Calculated properties

crystal & case & functional & remark & result \\
\hline
the gas-phase ligand exchange MoF6 + SiH2I2 → MoF5I + SiH2FI & - & ωB97X-D3(BJ) & - & ΔS‡(298 K, 1 bar) relative to separated reactants on the singlet surface -174.2 J/(mol K); vibrational zero-point component of Δ‡H on the singlet PES referenced to the separated reactants 5.0 kJ/mol \\
gas-phase reaction Si(CH3)3(NHSi(CH3)3) + HOSiH2OSiH2OH → Si(CH3)3(OSiH2OSiH2OH) + Si(CH3)3(NH2) & second reactant: a molecular model of a pair of neighbouring silanols; surface modeled: silica & ωB97X-D3(BJ) & - & ΔS‡(298 K, 1 bar) relative to separated reactants on the singlet surface -231.9 J/(mol K); vibrational zero-point component of Δ‡H on the singlet PES referenced to the separated reactants 14.6 kJ/mol \\
gas-phase abstraction Ir(MeCp)(cod) + OH → Ir(cyclo[CH2CH2CHCHCH2CHCHCH])(MeCp) + H2O & cod: 1,5-cyclooctadiene & ωB97X-D3(BJ) & - & ΔS‡(298 K, 1 bar) relative to separated reactants on the doublet surface -148.1 J/(mol K); ZPE contribution to ΔH‡ relative to the separated reactants on the doublet surface -0.8 kJ/mol \\
gas-phase reaction Ru(C2H5)Cp(CO)2 + SiH3OH → Ru(OSiH3)Cp(CO)2 + C2H6 & second reactant: a molecular model of a lone silanol, in its smallest model; surface modeled: silica & ωB97X-D3(BJ) & - & ΔS‡(298 K, 1 bar) relative to separated reactants on the singlet surface -169.6 J/(mol K); vibrational zero-point component of Δ‡H on the singlet PES referenced to the separated reactants -9.3 kJ/mol \\
gas-phase reaction WCl5 + Si(OH)(NH2)3 → W(OSi(NH2)3)Cl4 + HCl & second reactant: a molecular model of a silanol on nitride; surface modeled: silicon nitride & ωB97X-D3(BJ) & - & ΔS‡(298 K, 1 bar) relative to separated reactants on the doublet surface -178.3 J/(mol K); ZPE contribution to ΔH‡ relative to the separated reactants on the doublet surface -11.3 kJ/mol \\
gas-phase reaction HfCp2Cl2 + B(OH)(OSiH3)2 → Hf(OB(OSiH3)2)Cp2Cl + HCl & second reactant: a molecular model of boron's hydroxyl; surface modeled: silica & ωB97X-D3(BJ) & - & ΔS‡(298 K, 1 bar) relative to separated reactants on the singlet surface -210.2 J/(mol K); vibrational zero-point component of Δ‡H on the singlet PES referenced to the separated reactants -7.4 kJ/mol \\
gas-phase reaction Ru(C2H5)Cp(CO) + cyclo[NHSiH2NHSiH2] → RuH(cyclo[NSiH2NHSiH2])(C2H5)Cp(CO) & second reactant: a molecular model of a silazane ring of two Si; surface modeled: silicon nitride & ωB97X-D3(BJ) & a structure keeps a stray imaginary mode & ΔS‡(298 K, 1 bar) relative to separated reactants on the singlet surface -175.8 J/(mol K); vibrational zero-point component of Δ‡H on the singlet PES referenced to the separated reactants -2.3 kJ/mol \\
gas-phase ligand exchange Pt(MeCp)(CH3)3 + BCl3 → Pt(MeCp)(CH3)2Cl + BCl2CH3 & - & ωB97X-D3(BJ) & - & ΔS‡(298 K, 1 bar) relative to separated reactants on the singlet surface -205.2 J/(mol K); vibrational zero-point component of Δ‡H on the singlet PES referenced to the separated reactants 5.1 kJ/mol \\
gas-phase reaction WF6 + SiCl(OSiH3)3 → WClF5 + SiF(OSiH3)3 & second reactant: a molecular model of a chloride; surface modeled: silica & ωB97X-D3(BJ) & - & ΔS‡(298 K, 1 bar) relative to separated reactants on the singlet surface -208.7 J/(mol K); vibrational zero-point component of Δ‡H on the singlet PES referenced to the separated reactants 5.4 kJ/mol \\
reaction of SiHCl3 with (CH3)2NNH2 to form SiHCl2NHN(CH3)2 and HCl in the gas phase & - & ωB97X-D3(BJ) & - & ΔS‡(298 K, 1 bar) relative to separated reactants on the singlet surface -179.7 J/(mol K); vibrational zero-point component of Δ‡H on the singlet PES referenced to the separated reactants 1.1 kJ/mol \\
gas-phase formation of BCl$_{2}$NHNH$_{2}$ and HCl from BCl$_{3}$ and N$_{2}$H$_{4}$ by protonolysis & - & ωB97X-D3(BJ) & - & ΔS‡(298 K, 1 bar) relative to separated reactants on the singlet surface -152.2 J/(mol K); vibrational zero-point component of Δ‡H on the singlet PES referenced to the separated reactants -3.1 kJ/mol \\
reaction of RuF5 with N2H4 to form Ru(NH2NH)F4 and HF in the gas phase & - & ωB97X-D3(BJ) & - & activation entropy at 298 K and 1 bar (from separated reactants, quartet path) -151.9 J/(mol K); zero-point contribution to the activation enthalpy (from separated reactants, quartet path) -6.2 kJ/mol \\
gas-phase reaction Mo(MeCp)(CO)(NO) + Si(NH2)4 → MoH(NHSi(NH2)3)(MeCp)(CO)(NO) & second reactant: a molecular model of an amino group; surface modeled: silicon nitride & ωB97X-D3(BJ) & - & ΔS‡(298 K, 1 bar) relative to separated reactants on the singlet surface -171.4 J/(mol K); vibrational zero-point component of Δ‡H on the singlet PES referenced to the separated reactants -10.1 kJ/mol \\
SiH$_{3}$N(CH$_{3}$)$_{2}$ + CH$_{3}$ → SiH$_{3}$N(CH$_{2}$)(CH$_{3}$) + CH$_{4}$ (abstraction, gas phase) & - & ωB97X-D3(BJ) & - & ΔS‡(298 K, 1 bar) relative to separated reactants on the doublet surface -127.3 J/(mol K); ZPE contribution to ΔH‡ relative to the separated reactants on the doublet surface -2.5 kJ/mol \\